First-principles data

crystal; space group; theory; shear modulus [GPa]; Young's modulus E [GPa]
TlPt2S3; P-3m1, trigonal; DFT-r2SCAN; 21; 52